Simulation summary

CsLiGeF6 (P312) (-1.5% biaxial strain in the (0001) plane) was studied in BEEF-vdW, where its theoretical band gap equals 5.8 eV.
Ag₃HfTi₂ (P4/mmm, no. 123) (lattice fixed to that of HfTi₂Zn₃) was studied in DFT-LDA, where its density of states within about 0.2 eV of the Fermi level equals 1.514 states/eV per atom, its spin polarisation near the Fermi level equals 3.45 % and its largest spin moment on one atom equals 0.253 μB.
GaNa₂S₄Sc (I4̄, no. 82) was studied in GGA-PBEsol, where its theoretical band gap equals 2.6 eV.
Ag₇Al (Fm3̄m, no. 225) was studied in EAM (force field), where its longitudinal speed of sound in a polycrystal equals 3.815 km/s, its transverse speed of sound in a polycrystal equals 1.778 km/s and its elastic Debye temperature equals 232.1 K.